We ran r²SCAN on CrRhAs2 (Pmc21) and found that its average volume per atom is 16 Å³ per atom. When BaAgAmSe3 (Cmcm, no. 63) is calculated with r2SCAN+rVV10, the average volume per atom is 27 Å³ per atom. We ran r²SCAN on SrMgCu10 (Pmmm) and found that its average volume per atom is 15 Å³ per atom. We ran r²SCAN on LaYPdAg (F-43m, no. 216) and found that its average volume per atom is 24 Å³ per atom. When Sc3N2S (P-3m1, no. 164) is calculated with r²SCAN, the average volume per atom is 13 Å³ per atom. When Ag2PbInCl8 (P2/m, no. 10) is calculated with r2SCAN+rVV10, the average volume per atom is 26 Å³ per atom. We ran r²SCAN on Cu2ZnO4 (I4_1/a, no. 88) and found that its average volume per atom is 10 Å³ per atom. When C13H16ClNOS (P-1) is calculated with r2SCAN+rVV10, the average volume per atom is 10 Å³ per atom.